Computed values

gas-phase dissociation BiPh → Bi + Ph by PBE0-D3(BJ)//ωB97X-D3(BJ) (remark: not checked against measurements) -> bond dissociation energy at 0 K 2.29 eV
bare Ru(0001) substrate, ordered monolayer of the carboxylic acid C12H24O3 (R-COOH → RCOO* + ½ H2, R = 11-hydroxyundecyl), areal density 3.97 nm⁻², 1-molecule supercell by rev-vdW-DF2 (remark: this kind of calculation missed its lab check; such tilts were far too large) -> tilt of the tails from the surface normal 48 degrees
B_Si at the (011) twin boundary of MnP-type NiSi, Γ = 1/0.66 atoms/nm² by RPBE (remark: not checked against measurements) -> Rice-Wang change in the work of separation per solute atom (negative if embrittling) (solute at its most stable site on either fracture surface) -0.61 eV
gas-phase reaction CH3CH2I → C2H4 + HI by ωB97M(2)//PBE0-D3(BJ) (remark: not checked against measurements) -> reaction enthalpy at 298 K 92.8 kJ/mol
decomposition of adsorbed Al(CH3CH(CH2)CH3)2F to adsorbed Al(CH3CH(CH2)CH3)2 and adsorbed F on γ-TiAl(110) with Al termination by rev-vdW-DF2 -> Al-F distance in the transition state (breaking bond) 3.19 Å, magnitude of the transition state's imaginary frequency (rigid slab) 114 cm-1, net Bader charge on the adsorbate in the transition state -1.48 e, zero-point correction to the forward barrier -0.02 eV
isolated neutral H–Nb atom pair, lowest state found, referenced to the free atoms by scalar-relativistic LDA (remark: not checked against measurements) -> interaction energy (0.25 Å apart) 542.0 eV, interaction energy (0.3 Å apart) 375.1 eV, interaction energy (0.35 Å apart) 270.9 eV, interaction energy (0.4 Å apart) 199.5 eV, interaction energy (0.45 Å apart) 148.2 eV, interaction energy (0.5 Å apart) 110.9 eV
isolated neutral Te–Pb atom pair, lowest-lying state found, classical elastic scattering, repulsive part of the interaction, vs. relative kinetic energy by scalar-relativistic Hartree-Fock (remark: not checked against measurements) -> momentum-transfer cross section (at 100 eV) 6.17 Å², momentum-transfer cross section (at 300 eV) 4.05 Å², momentum-transfer cross section (at 1000 eV) 2.37 Å², momentum-transfer cross section (at 3000 eV) 1.31 Å²
the gas-phase dissociative electron attachment e⁻ + ZnCl(Me-amd) → Zn(Me-amd)⁻ (rearranged) + Cl, Me-amd: N,N'-dimethylacetamidinato by ωB97M-V//ωB97X-D3(BJ) (remark: not checked against measurements) -> thermochemical threshold energy at 0 K 3.33 eV